Computed values

| Crystal | Space group | Case | Functional | Energy relative to the unstrained cell [meV/atom] | Mean in-plane stress, positive in tension [GPa] |
|---|---|---|---|---|---|
| Al3P2As | No. 21 | biaxial ε∥ = +1.6%, (001) plane | PET-OMat-S (machine-learned potential) | 4.033 | 1.835 |